Simulation summary

With r2SCAN+rVV10, we obtain for the (112) ordered Mg0.5Zn0.5S surface (P-4m2) a surface formation energy of 0.7 J/m2.

Calculations on the (331) TmCu4Ag surface (F-43m) with r2SCAN yield a surface formation energy of 1.7 J/m2.